Computed values

PET-MAD (a learned potential) predicts that the Ru(10-13) GB with S_i at site 1 and S_i at site 3 has a segregation energy per defect of -0.868 eV, a boundary energy of -0.625 J/m² and an excess volume of 1.21 Å.

r2SCAN (VASP, relaxed, spin orbit: False) predicts that Sb substituting for Ge in plane 1 at the interface of amorphous Ti0.62(Si,Ge)0.38 on Si0.5Ge0.5 (site 2, with 1 Ti, 1 Ge and 2 Si neighbors, sample 2) has a segregation energy from the bulk of -1.11 eV, a shift of the electron barrier of -0.295 eV and a volume added by the dopant of 16.7 Å³.

PET-MAD (a learned potential) predicts that the O/Pd(111) system at an applied strain of -2% has a O adsorption energy at 1/4 ML of -2.12 eV, a O adsorption energy from 1/4 to 1/2 ML of -1.37 eV, a O adsorption energy from 1/2 to 1 ML of 0.114 eV and a upright O vibration at 1/4 ML of 483 cm⁻¹.

PET-MAD (a learned potential) gives Ga hop along O–Sc–O (Sc for Si⁴⁺, Si(110)/SiO2 interface, model C, ε = -2.5%, around site 1, θ(Si–O–Si) = 123°, 144°) an energy change in the hop of 0.196 eV and a migration barrier of 0.361 eV.

PET-MAD (a learned potential) predicts that the rhodium Σ11(113) boundary hosting silicon in interstitial void no. 1 has a segregation energy per defect of -0.537 eV, a boundary energy of -0.289 J/m² and an excess volume of 1.00 Å.

a tunnelling model on HSE06 + SOC predicts that B substituting for Ge in plane 1 at the interface of amorphous Ti0.33(Si,Ge)0.67 on Si0.5Ge0.5 (site 3, with 1 Ti, 2 Ge and 1 Si neighbors, sample 2) has a log10 of the contact resistivity in Ω cm² of -8.81.

PET-MAD (a learned potential) gives a Σ3(112) grain boundary in Rh with its tight atom taken out, in a 6-fold cell a segregation energy per defect of -0.0612 eV, a boundary energy of 1.15 J/m² and an excess volume of 0.285 Å.

PET-MAD (a learned potential) predicts that B migration along Si²⁺-O-Si⁴⁺ at the Si(001)/SiO2 interface in the +1 charge state (model A, across site 27, Si-O-Si angle 161°) has a formation energy relative to the atom in crystalline Si and a host with the same charge of 2.33 eV and a migration barrier of 1.64 eV.

kinetic Monte Carlo on the mean of r2SCAN and BEEF-vdW gives O/Zr(0001) after exposure to 1 L of O2 at 300 K an oxygen coverage of 0.17 ML.

a tunnelling model on HSE06 + SOC gives As for Si in plane 4 (site 1, with 4 Si as neighbours) at a contact of amorphous Ti0.50Si0.50 on Si, wide sample 5 a log10 of the contact resistivity in Ω cm² of -9.36.

r2SCAN (VASP, on a learned potential's structure) predicts that Ge hopping along Si⁰-C(for Si¹⁺)-CH2(for O) at a Si(110)/SiO2 interface, model A (entry 46: Si-Si 2.36 Å, Si-O-Si 146°) at +1.4% strain has an energy change in the hop of -0.506 eV and a migration barrier of 1.68 eV.

r2SCAN (VASP) predicts that oxygen adsorbed on a single atomic layer of aluminum on rhenium (0001) subjected to +2% strain has a O adsorption energy at 1/4 ML of -4.76 eV, a O adsorption energy from 1/4 to 1/2 ML of -4.50 eV, a O adsorption energy from 1/2 to 1 ML of -5.24 eV and a upright O vibration at 1/4 ML of 486 cm⁻¹.